1L-Ga2Te3 (α-In2Se3 type), relaxed from a polar starting structure with the fourfold-coordinated metal at the bottom and the sixfold-coordinated one on top / r²SCAN+rVV10 (remark: the polar form is unstable; another form is lower than the polar one) / lattice constant 4.093 Å
the aqueous cleavage of the Zr-O bond of Zr(OH)3-OZr(OH)3 (a cluster model of ZrO2) by acid hydrolysis with H3O⁺, 6 further explicit waters, etchant at 1 mol/L, hydrolysis / r²SCAN-D4/SMD//B3LYP-D4 (remark: this method missed its lab check; the change with temperature is unreliable; the metal has fewer neighbors than in many solids, so may react far more easily than its film; the metal may hold too few waters; ωB97M-V's barriers on metals are below measured ones; forms with a further bridge, which can be much lower, were left out) / log10 of the Eyring rate per bond in s⁻¹ (80 °C, 1 mol/L of etchant) 4.0 / log10 of the Eyring rate per bond in s⁻¹ (160 °C, 1 mol/L of etchant) 5.6
protonolysis reaction RhCl3(g) + CH3CH2OH(g) → Rh(CH3CH2O)Cl2(g) + HCl(g) / ωB97M-V//ωB97X-D3(BJ) (remark: this method missed its lab check on transition metals' reaction enthalpies; a ground state's spin is unsure) / reaction enthalpy at 298 K 12.2 kJ/mol / Gibbs energy of reaction at 100 °C and 1 bar 19.3 kJ/mol / Gibbs energy of reaction at 200 °C and 1 bar 21.5 kJ/mol / Gibbs energy of reaction at 300 °C and 1 bar 23.7 kJ/mol / Gibbs energy of reaction at 400 °C and 1 bar 25.8 kJ/mol
a single In adatom on bare monoclinic ZrO2(-111) / transition-state theory on r²SCAN+rVV10 (remark: this method missed its lab check on barriers) / rate per path of hopping in the second easiest direction (25 °C) 77000 s⁻¹ / rate per path of hopping in the second easiest direction (100 °C) 2.7e+06 s⁻¹ / rate per path of hopping in the second easiest direction (250 °C) 1.6e+08 s⁻¹ / rate per path of hopping in the second easiest direction (400 °C) 1.5e+09 s⁻¹
GaAs, nearest-neighbor Ga_As–Ga_As pair, charge +1, spin 1/2, about Cs symmetry, nucleus: As with 4 Ga at 2.45 to 2.47 Å, 3.39 Å from the atom with the most spin, mean of 2 alike / PBEsol on HSE06 geometries (remark: the ground state is unsure; the isotropic part lacks core polarization; in a test radical the isotropic part was over 25% off the all-electron value) / isotropic ⁷⁵As hyperfine coupling a 48.5 MHz / axial ⁷⁵As hyperfine coupling b (A∥ = a + 2b) 18.8 MHz
third transition state in the aqueous cleavage of the Sn-O bond of SnF3-OSi(OH)3 (a cluster model of a silicate of Sn) by HF2⁻, 3 further explicit waters, etchant at 1 mol/L, a path on which the metal first binds the new group; at this point: 2 H transfers / B3LYP-D4/C-PCM / Sn-O distance (bond to the leaving group) 2.117 Å / magnitude of the imaginary frequency 377 cm-1
InAs, B_As defect, charge state -2 / PBEsol (partly with r²SCAN force constants) + T-matrix (remark: not checked against measurements; the defect's scattering is probably a little low; a charged defect's resonance can depend on the cell's size; the host's gap nearly or wholly closes in this functional) / lowest resonant phonon-scattering frequency (sharp or broad, from the scattering phase shifts) 2.3 THz
gaseous CoCl2(PH3), name: dichloro(phosphine)cobalt / binary-encounter-Bethe (BEB) theory on G0W0 levels//ωB97X-D3(BJ) (remark: not checked against measurements) / peak total electron-impact ionization cross section 14.4 Å² / electron energy at the peak of the ionization cross section 78 eV
amorphous phase of In-Ga-Zn-O with 3:2:1 cation stoichiometry, Ga atom (with a share of the trapped electrons; neighbours O at 1.92, 1.95 and 2.04 Å; nearest metal In at 2.70 Å; 4.02 Å from the defect) at interstitial H (charge -1; as a hydroxyl; nearest metals Ga at 2.3 Å, In at 2.3 Å, In at 2.6 Å, In at 2.9 Å and Ga at 2.9 Å) / DFT (r2SCAN) (remark: such values missed their lab check; a learned potential made the glass; it may ionize in a larger cell; metals trap two of the electrons, and in HSE06 such forms are almost never as stable as charge +1) / quadrupole coupling C_Q of ⁷¹Ga -19.3 MHz / field-gradient asymmetry η 0.75
an O vacancy near the interface of orthorhombic Hf0.5Zr0.5O2(100) on amorphous Al2O3, 5.9 Å into the orthorhombic Hf0.5Zr0.5O2 from interface 1, total charge 0, reaction: among the atoms of the O vacancy + H2, a step that breaks Zr-H and Hf-H and forms Hf-H / r²SCAN+rVV10 (remark: one path at one site in one model; a more direct path may be much lower; a doubtful saddle; no saddle lies above both ends; not checked against measurements) / energy of the transition state relative to the neutral site alone and H2 in the gas -0.46 eV
4H-SiC (space group P6_3mc, hexagonal), nearest-neighbor Al_Si–Al_Si pair, lowest-energy configuration for each charge state / DD-r²SCAN (remark: the spin is unsure; not checked against measurements) / lowest principal value of the elastic dipole (positive if it expands the crystal) (charge 0) 5.9 eV / middle principal value of the elastic dipole (positive if it expands the crystal) (charge 0) 8.9 eV / highest principal value of the elastic dipole (positive if it expands the crystal) (charge 0) 16.8 eV
one Si atom on free-standing monolayer h-BN with a four-atom hole (one N and its three neighbours), atom at the site where it lands / r²SCAN+rVV10 (remark: bonds of the sheet break open) / size of the largest atomic moment that opposes the main one (in its PAW sphere) 0.60 μB / size of the largest atomic moment (in its PAW sphere) 0.60 μB